Calculations on Ca4AsNTe (Cmcm) (300 K) with r²SCAN+rVV10 yield a third-order anharmonic force in classically sampled thermal configurations as a percent of the harmonic force of 16, a four-phonon scattering as a percentage of all scattering of heat-carrying phonons of 18 and an off-diagonal contribution to lattice thermal conductivity in percent of 13.

Calculations on AgHf2TeO8 (Cmmm) with r²SCAN and HSE06 yield an electronic dielectric constant of 4.80, an ionic permittivity of 12.2, a refractive index (RI) of 2.19, a Δn of 0.355, a normal-incidence reflectivity from ε_∞ of 0.139 and an electronic polarizability of 19.7 Å³ per formula unit.